Computed values

RuNi in P-3m1 | PBEsol | V/N 12.1 Å3/atom